Q: What does transition-state theory on rev-vdW-DF2//r2SCAN+rVV10 give for Mo(CO)6 adsorbed on a full inhibitor layer of (dimethylamino)trimethylsilane (bound by SiMe3(NMe2) + H* → SiC3H9* + C2H7N; 2.8 per nm²), less one molecule per cell, on a-SiO$_{2}$ with an OH site density of 4.1 sites/nm² (surface cell area 1.45 nm²) (remark: not checked against measurements; one patch of a glass that a learned potential made; the slab has a lower form; with estimated vibrations)?
A: The activation energy of non-dissociative desorption at 250 °C (Arrhenius) is 0.39 eV, the log10 of the molecular desorption rate constant in s⁻¹ at 150 °C is 11.8 and the log10 of the molecular desorption rate constant in s⁻¹ at 250 °C is 12.7.